Q: What does r2SCAN give for UPt3 in P63/mmc?
A: The states at the Fermi level per eV per atom of its element (U 6d) is 0.21, the states at the Fermi level per eV per atom of its element (U 5f) is 2.78 and the states at the Fermi level per eV per atom of its element (Pt 5d) is 0.38.

Task: estimate the r2SCAN result for ScCuGe2 (scandium copper germanide) in Cmcm.
Answer: states at the Fermi level per eV per atom of its element (Sc 3d) 0.59, states at the Fermi level per eV per atom of its element (Cu 3d) 0.069, states at the Fermi level per eV per atom of its element (Ge 4s) 0.061 and states at the Fermi level per eV per atom of its element (Ge 4p) 0.18

Q: What does r2SCAN give for LaIrPd2Al4 intermetallic in R-3m?
A: The states at the Fermi level per eV per atom of its element (La 5d) is 0.73, the states at the Fermi level per eV per atom of its element (La 4f) is 0.12, the states at the Fermi level per eV per atom of its element (Ir 5d) is 0.38, the states at the Fermi level per eV per atom of its element (Pd 4d) is 0.19 and the states at the Fermi level per eV per atom of its element (Al 3p) is 0.24.

Task: estimate the r2SCAN result for NbCoAs (niobium cobalt arsenide) in Pnma.
Answer: states at the Fermi level per eV per atom of its element (Nb 4d) 0.58, states at the Fermi level per eV per atom of its element (Co 3d) 0.50, states at the Fermi level per eV per atom of its element (As 4s) 0.008 and states at the Fermi level per eV per atom of its element (As 4p) 0.064

Q: What does r2SCAN+U give for Ba2NiO4 (barium nickel oxide) in I4/mmm?
A: The states at the Fermi level per eV per atom of its element (Ba 5d) is 0.040, the states at the Fermi level per eV per atom of its element (Ni 3d) is 0.092 and the states at the Fermi level per eV per atom of its element (O 2p) is 0.76.

Task: estimate the r2SCAN result for FePd4Ag2 intermetallic in R-3m.
Answer: states at the Fermi level per eV per atom of its element (Fe 3d) 0.87, states at the Fermi level per eV per atom of its element (Pd 4d) 0.63 and states at the Fermi level per eV per atom of its element (Ag 4d) 0.043

Q: What does r2SCAN give for Pd5B in Cm?
A: The states at the Fermi level per eV per atom of its element (Pd 4d) is 0.55 and the states at the Fermi level per eV per atom of its element (B 2p) is 0.17.

Q: What does r2SCAN give for Nb4NiAs in P4/mcc?
A: The states at the Fermi level per eV per atom of its element (Nb 4d) is 0.85, the states at the Fermi level per eV per atom of its element (Ni 3d) is 0.64, the states at the Fermi level per eV per atom of its element (As 4s) is 0.017 and the states at the Fermi level per eV per atom of its element (As 4p) is 0.062.

Q: What does r2SCAN give for Ca2Ag5Zn12 intermetallic in R-3m?
A: The states at the Fermi level per eV per atom of its element (Ca 3d) is 0.67, the states at the Fermi level per eV per atom of its element (Ag 4d) is 0.037 and the states at the Fermi level per eV per atom of its element (Zn 3d) is 0.006.

Q: What does r2SCAN give for La2MgRh4As3 (lanthanum magnesium rhodium arsenide) in P-4m2?
A: The states at the Fermi level per eV per atom of its element (La 5d) is 0.45, the states at the Fermi level per eV per atom of its element (La 4f) is 0.079, the states at the Fermi level per eV per atom of its element (Rh 4d) is 0.49, the states at the Fermi level per eV per atom of its element (As 4s) is 0.026 and the states at the Fermi level per eV per atom of its element (As 4p) is 0.26.

Q: What does r2SCAN give for NaPuBe2H8 (sodium plutonium beryllium hydride) in P-3?
A: The states at the Fermi level per eV per atom of its element (Pu 6d) is 0.003, the states at the Fermi level per eV per atom of its element (Pu 5f) is 0.32 and the states at the Fermi level per eV per atom of its element (H 1s) is 0.002.

Q: What does r2SCAN give for Lu2Fe3Si5 (lutetium iron silicide) in P4/mnc?
A: The states at the Fermi level per eV per atom of its element (Lu 5d) is 0.27, the states at the Fermi level per eV per atom of its element (Lu 4f) is 0.004, the states at the Fermi level per eV per atom of its element (Fe 3d) is 0.66 and the states at the Fermi level per eV per atom of its element (Si 3p) is 0.11.

Q: What does r2SCAN+rVV10 give for LaAuSe (lanthanum gold selenide) in P4/nmm?
A: The states at the Fermi level per eV per atom of its element (La 5d) is 0.28, the states at the Fermi level per eV per atom of its element (La 4f) is 0.017, the states at the Fermi level per eV per atom of its element (Au 5d) is 0.082 and the states at the Fermi level per eV per atom of its element (Se 4p) is 0.009.

Task: estimate the r2SCAN result for BaPt3P (barium platinum phosphide) in P4/nmm.
Answer: states at the Fermi level per eV per atom of its element (Ba 5d) 0.13, states at the Fermi level per eV per atom of its element (Pt 5d) 0.44 and states at the Fermi level per eV per atom of its element (P 3p) 0.58

Task: estimate the r2SCAN result for AgCrUS4 in Imma.
Answer: states at the Fermi level per eV per atom of its element (Ag 4d) 0.004, states at the Fermi level per eV per atom of its element (Cr 3d) 0.025, states at the Fermi level per eV per atom of its element (U 6d) 0.003, states at the Fermi level per eV per atom of its element (U 5f) 0.29 and states at the Fermi level per eV per atom of its element (S 3p) 0.016

Q: What does r2SCAN give for CeAu2In4 intermetallic in Pnma?
A: The states at the Fermi level per eV per atom of its element (Ce 5d) is 0.49, the states at the Fermi level per eV per atom of its element (Ce 4f) is 0.49, the states at the Fermi level per eV per atom of its element (Au 5d) is 0.060, the states at the Fermi level per eV per atom of its element (In 5s) is 0.064 and the states at the Fermi level per eV per atom of its element (In 5p) is 0.22.